First-principles data

NiPdCo (110) surface (space group I4mm, tetragonal), 5.5 Å thin film by DFT-PBEsol -> mean nearest-neighbour distance 2.424 angstrom, vertical distance between the film's topmost and bottommost nuclei 3.883 angstrom, min. internuclear distance 2.322 angstrom
In₃PAs₂ (11-20) surface (space group P3m1, trigonal), 4.3 Å thin film by DFT-PBEsol -> mean nearest-neighbour distance 2.541 angstrom, vertical distance between the film's topmost and bottommost nuclei 2.786 angstrom, min. internuclear distance 2.485 angstrom
FeCoNi (space group I4mm), (100) surface, 4.9 Å film by DFT-PBEsol -> mean nearest-neighbour distance 2.342 angstrom, vertical distance between the film's topmost and bottommost nuclei 3.523 angstrom, min. internuclear distance 2.265 angstrom
Pt₂GeSi (100) surface (space group Pmn2₁, orthorhombic), 3.6 Å thin film by DFT-PBEsol -> mean nearest-neighbour distance 2.444 angstrom, vertical distance between the film's topmost and bottommost nuclei 2.986 angstrom, min. internuclear distance 2.410 angstrom
Al₄CuRh (100) surface (space group I422, tetragonal), 6.0 Å thin film by DFT-PBEsol -> mean nearest-neighbour distance 2.462 angstrom, vertical distance between the film's topmost and bottommost nuclei 4.712 angstrom, min. internuclear distance 2.437 angstrom
zinc-blende magnesium selenide (110) surface, 8.4 Å thin film by DFT-r2SCAN -> mean nearest-neighbour distance 2.511 angstrom, vertical distance between the film's topmost and bottommost nuclei 6.586 angstrom, min. internuclear distance 2.490 angstrom
tetragonal germanium arsenide (100) surface, 5.6 Å thin film by DFT-PBE -> mean nearest-neighbour distance 2.497 angstrom, vertical distance between the film's topmost and bottommost nuclei 3.510 angstrom, min. internuclear distance 2.474 angstrom
CuNi (100) surface (space group C2/m, monoclinic), 8.1 Å thin film by DFT-PBEsol -> mean nearest-neighbour distance 2.431 angstrom, vertical distance between the film's topmost and bottommost nuclei 6.147 angstrom, min. internuclear distance 2.395 angstrom
Sn₃SeTe₂ (11-20) surface (space group P-3m1, trigonal), 8.7 Å thin film by DFT-PBEsol -> mean nearest-neighbour distance 2.862 angstrom, vertical distance between the film's topmost and bottommost nuclei 6.739 angstrom, min. internuclear distance 2.758 angstrom
AlGaSb₂ (11-20) surface (space group R3m, rhombohedral), 8.6 Å thin film by DFT (LDA) -> mean nearest-neighbour distance 2.626 angstrom, vertical distance between the film's topmost and bottommost nuclei 7.132 angstrom, min. internuclear distance 2.604 angstrom
NaCl-type lithium iodide (110) surface, 10.6 Å thin film by DFT-PBE -> mean nearest-neighbour distance 2.861 angstrom, vertical distance between the film's topmost and bottommost nuclei 8.648 angstrom, min. internuclear distance 2.761 angstrom
GaN, (10-10) film, about 8 Å thick, with In for the outermost Ga by DFT-PBEsol -> mean nearest-neighbour distance 1.942 angstrom, height difference Δz between the highest and lowest atoms 6.742 angstrom, distance from a substituted site to the nearest host atom in the film 2.055 angstrom
PtLu₂Li (110) surface (space group Fm-3m, cubic), 9.6 Å thin film by DFT-r2SCAN -> mean nearest-neighbour distance 2.905 angstrom, vertical distance between the film's topmost and bottommost nuclei 10.09 angstrom, min. internuclear distance 2.734 angstrom
RuZrN₂ (11-20) surface (space group R-3m, rhombohedral), 4.9 Å thin film by DFT-PBEsol -> mean nearest-neighbour distance 2.117 angstrom, vertical distance between the film's topmost and bottommost nuclei 3.193 angstrom, min. internuclear distance 2.084 angstrom
Sn₂CdBeP₄ (100) surface (space group I-4, tetragonal), 14.2 Å thin film by DFT-r2SCAN -> mean nearest-neighbour distance 2.319 angstrom, vertical distance between the film's topmost and bottommost nuclei 13.42 angstrom, min. internuclear distance 2.077 angstrom
silica (SiO₂) (space group I4₁/amd, tetragonal), (100)-oriented surface, 5.3 Å thin film by DFT-PBEsol -> mean nearest-neighbour distance 1.689 angstrom, vertical distance between the film's topmost and bottommost nuclei 4.100 angstrom, min. internuclear distance 1.630 angstrom
PdTiSi₂ (010) surface (space group Pmc2₁, orthorhombic), 9.5 Å thin film by DFT-PBEsol -> mean nearest-neighbour distance 2.413 angstrom, vertical distance between the film's topmost and bottommost nuclei 8.806 angstrom, min. internuclear distance 2.343 angstrom
Mg₃Hg₂S₄Se (11-20) surface (space group R3m, rhombohedral), 8.2 Å thin film by DFT-PBEsol -> mean nearest-neighbour distance 2.437 angstrom, vertical distance between the film's topmost and bottommost nuclei 7.315 angstrom, min. internuclear distance 2.359 angstrom
Co₃Ti, (111)-oriented slab, thickness ~8 Å, Rh replacing the outermost Co atoms by DFT-PBEsol -> mean nearest-neighbour distance 2.476 angstrom, height difference Δz between the highest and lowest atoms 6.300 angstrom, distance from a substituted site to the nearest host atom in the film 2.513 angstrom
rutile rhodium dioxide (100) surface, 4.5 Å thin film by DFT-PBEsol -> mean nearest-neighbour distance 1.919 angstrom, vertical distance between the film's topmost and bottommost nuclei 3.928 angstrom, min. internuclear distance 1.916 angstrom
iron tetraboride (FeB₄) (space group Pnnm, orthorhombic), (001)-oriented surface, 6.0 Å thin film by DFT-PBE (remark: doubtful) -> mean nearest-neighbour distance 1.731 angstrom, vertical distance between the film's topmost and bottommost nuclei 4.296 angstrom, min. internuclear distance 1.632 angstrom
hcp nickel (0001) surface, 8.0 Å thin film by DFT-PBEsol -> mean nearest-neighbour distance 2.433 angstrom, vertical distance between the film's topmost and bottommost nuclei 5.974 angstrom, min. internuclear distance 2.433 angstrom
ZnCdO₂ (010) surface (space group Pmn2₁, orthorhombic), 18.3 Å thin film by DFT-PBEsol -> mean nearest-neighbour distance 1.988 angstrom, vertical distance between the film's topmost and bottommost nuclei 17.09 angstrom, min. internuclear distance 1.907 angstrom
HfCr2 (space group P63/mmc), (10-10) surface, 13.0 Å film by DFT-r2SCAN -> mean nearest-neighbour distance 2.533 angstrom, vertical distance between the film's topmost and bottommost nuclei 11.56 angstrom, min. internuclear distance 2.221 angstrom
BaCO3 (space group R3m), (11-20) surface, 8.1 Å film by DFT-PBE -> mean nearest-neighbour distance 1.587 angstrom, vertical distance between the film's topmost and bottommost nuclei 6.661 angstrom, min. internuclear distance 1.290 angstrom
NbWS4 (space group Cm), sheet, 2 layers by PBE+D3(BJ) -> mean nearest-neighbour distance 2.419 angstrom, height difference Δz between the highest and lowest atoms 9.071 angstrom, mean interlayer d-spacing 5.913 angstrom
GaBSb₂ (11-20) surface (space group R3m, rhombohedral), 6.0 Å thin film by DFT-PBEsol -> mean nearest-neighbour distance 2.233 angstrom, vertical distance between the film's topmost and bottommost nuclei 4.710 angstrom, min. internuclear distance 1.734 angstrom
antimony oxybromide (SbOBr) (space group P4/nmm, tetragonal), atomically thin sheet, N = 2 layers by PBE+D3(BJ) -> mean nearest-neighbour distance 2.546 angstrom, height difference Δz between the highest and lowest atoms 13.86 angstrom, mean interlayer d-spacing 8.249 angstrom
bct indium (100) surface, 13.4 Å thin film by DFT-r2SCAN -> mean nearest-neighbour distance 3.275 angstrom, vertical distance between the film's topmost and bottommost nuclei 11.73 angstrom, min. internuclear distance 3.263 angstrom
Nb₂CN (001) surface (space group Pmmn, orthorhombic), 12.5 Å thin film by DFT-PBEsol -> mean nearest-neighbour distance 2.155 angstrom, vertical distance between the film's topmost and bottommost nuclei 10.88 angstrom, min. internuclear distance 2.064 angstrom
w-BN (space group P63mc), (10-10) surface, 4.4 Å film by DFT-PBEsol -> mean nearest-neighbour distance 1.417 angstrom, vertical distance between the film's topmost and bottommost nuclei 3.914 angstrom, min. internuclear distance 1.417 angstrom
Ga₅As₄Sb (010) surface (space group Cm, monoclinic), 4.1 Å thin film by DFT-PBEsol -> mean nearest-neighbour distance 2.422 angstrom, vertical distance between the film's topmost and bottommost nuclei 3.115 angstrom, min. internuclear distance 2.396 angstrom